- Ba₂Ca₂LiZn [Amm2]: GGA-PBEsol formation energy -0.05 eV per atom
- BeCu₂PbTe₄ [Ama2]: r2SCAN meta-GGA (remark: doubtful: it includes the strain energy of another functional's geometry) formation energy -0.20 eV per atom
- Sc₉In₂GaN₃ [P3̄m1]: r2SCAN meta-GGA formation energy -1.30 eV per atom
- SnMg₂S₃ [P3m1]: vdW-DF formation energy -1.28 eV per atom
- Nb₂VCr [P4/mmm]: HSE06 hybrid DFT formation energy 0.30 eV per atom
- BiIn₂FeO₆ [R3]: r2SCAN meta-GGA (remark: not the ground state) formation energy -1.56 eV per atom
- Ag₃SnTe₄ [Pmn2₁]: r2SCAN meta-GGA formation energy -0.13 eV per atom
- C10H7Sb3 [P-1]: r²SCAN+rVV10 formation energy 0.36 eV per atom